With PET-OMAD-S (machine-learned potential), we obtain for Y₃In₂Al₂GaN₈ (No. 8) (-2.4% uniaxial deformation along [100]) an energy relative to the unstrained cell of 6.061 meV/atom and a uniaxial stress, positive in tension of -6.833 GPa.
Calculations on a sheet of BiSbTe3 (+3.2% biaxial strain in its plane) with PBEsol yield an energy relative to the unstrained cell of 13.68 meV/atom and a mean in-plane stress, positive in tension of 2.121 N/m.
With GFN1-xTB (tight binding), we obtain for ordered MoS₀.₇₅SeTe₀.₂₅ (No. 6) (+1% uniaxial deformation along [010]) (remark: doubtful: it relaxed to a cell whose proportions differ from the given one's by over 8%) an energy relative to the unstrained cell of 0.718 meV/atom and a uniaxial stress, positive in tension of 1.211 GPa.
With PET-OMAD-S (machine-learned potential), we obtain for β-silicon nitride (under biaxial strain of -2.25% in the (101̄0) plane, other dimensions fixed) an energy relative to the unstrained cell of 19.24 meV/atom and a mean in-plane stress, positive in tension of -13.66 GPa.